hybrid DFT (HSE06) run on CdZn2Se3 (I-4m2), neutral Cd interstitial, 30-atom cell, from the pure elements finished: formation enthalpy = 3.04 eV
DFT (r2SCAN) run on FrNiBr3 (P63/mmc), neutral Ni-on-Br antisite, 30-atom cell, from the pure elements finished: formation enthalpy = 4.99 eV
SOGGA run on Th3P4-type La3Te4, neutral vacant tellurium site, 28-atom supercell, Te-rich conditions (remark: doubtful: it includes the strain energy of another functional's geometry) finished: formation enthalpy = 3.26 eV
r²SCAN+rVV10 run on RbLaSiC4N8 (I-4), neutral vacant nitrogen site (3-fold site), 30-atom supercell, referenced to the pure elements finished: formation enthalpy = 3.20 eV
DFT (PBEsol) run on Ge5Si (P21), neutral Ge vacancy (site 4 of 5), 24-atom cell, Si-rich finished: formation enthalpy = 2.25 eV
r²SCAN+D3(BJ) run on Sn3SiGe4 (Amm2), neutral Sn vacancy (next to 2 Ge, 1 Si and 1 Sn), 32-atom cell, from the pure elements (remark: doubtful: a label or description may not fit the structure that was computed) finished: formation enthalpy = 1.94 eV
DFT (r2SCAN) run on CdZn3Te4 (R3m), neutral vacant tellurium site (site 1 of 4), 32-atom supercell, referenced to the pure elements finished: formation enthalpy = 3.14 eV
DFT (LDA) run on InB4PSb4 (I-4), neutral indium self-interstitial, 30-atom supercell, referenced to the pure elements (remark: doubtful: it includes the strain energy of another functional's geometry) finished: formation enthalpy = 3.82 eV
DFT (LDA) run on CuZn2GaSe4 (R3m), neutral vacant gallium site, 32-atom supercell, referenced to the pure elements (remark: doubtful: it includes the strain energy of another functional's geometry) finished: formation enthalpy = 0.16 eV
PET-MAD-S 1.6+D3(BJ) (machine-learned potential) run on MgZn6Te7 (R3m), neutral vacant zinc site (site 6 of 6), 42-atom supercell, referenced to the pure elements finished: formation enthalpy = 2.54 eV
LAK run on CdZn4SeTe4 (Cm), neutral vacant zinc site (site 1 of 4), 30-atom supercell, referenced to the pure elements (remark: doubtful: it includes the strain energy of another functional's geometry) finished: formation enthalpy = 2.42 eV
WC run on SnGe3Si6 (Cm), neutral vacant silicon site (site 4 of 6), 30-atom supercell, referenced to the pure elements (remark: doubtful: it includes the strain energy of another functional's geometry) finished: formation enthalpy = 2.48 eV
DFT (r2SCAN) run on BaZnGa (P63/mmc), neutral vacant gallium site, 24-atom supercell, referenced to the pure elements finished: formation enthalpy = 1.16 eV
DFT (r2SCAN) run on CdZnSeTe (I212121), neutral vacant tellurium site (site 2 of 2), 32-atom supercell, referenced to the pure elements finished: formation enthalpy = 2.87 eV
DFT (PBEsol) run on BaTiNiP2 (I-4m2), neutral antisite nickel on the titanium sublattice, 25-atom supercell, referenced to the pure elements (remark: doubtful) finished: formation enthalpy = 1.67 eV
PET-OMat-S (machine-learned potential) run on MgCuSi (P31m), neutral antisite copper on the silicon sublattice (next to 6 Cu and 3 Mg), 27-atom supercell, referenced to the pure elements finished: formation enthalpy = 0.00 eV
DFT (r2SCAN) run on Cu8In3Sn (P3m1), neutral In vacancy (next to 12 Cu and 4 In), 36-atom cell, from the pure elements finished: formation enthalpy = 0.19 eV
hybrid DFT (HSE06) run on HfZr3P4 (P3m1), neutral vacant zirconium site (site 3 of 3), 32-atom supercell, referenced to the pure elements (remark: doubtful: it includes the strain energy of another functional's geometry) finished: formation enthalpy = 4.29 eV
hybrid DFT (HSE06) run on Sc2S (P4/nmm), neutral vacant scandium site (5-fold site), 24-atom supercell, S-rich conditions (remark: doubtful: it includes the strain energy of another functional's geometry) finished: formation enthalpy = -0.46 eV
hybrid DFT (HSE06) run on TiNbZn4 (F-43m), neutral Nb vacancy, 24-atom cell, from the pure elements (remark: doubtful: it includes the strain energy of another functional's geometry) finished: formation enthalpy = 1.52 eV
PET-OMat-S (machine-learned potential) run on Ga6P3AsSb2 (P3m1), neutral Sb vacancy (site 2 of 2), 36-atom cell, from the pure elements finished: formation enthalpy = 1.53 eV
MACE-MPA-0+D3(BJ) (machine-learned potential) run on BaGa (R-3m), neutral oxygen in an interstitial position, 28-atom supercell, Ba-rich conditions finished: formation enthalpy = -4.60 eV
DFT (r2SCAN) run on ScPd5Te (P4/mmm), neutral carbon in an interstitial position, 28-atom supercell, referenced to the pure elements finished: formation enthalpy = 2.89 eV
hybrid DFT (HSE06) run on GaAl7As4Sb4 (R3m), neutral antisite gallium on the aluminum sublattice (site 3 of 7), 48-atom supercell, referenced to the pure elements (remark: doubtful: it includes the strain energy of another functional's geometry) finished: formation enthalpy = 0.14 eV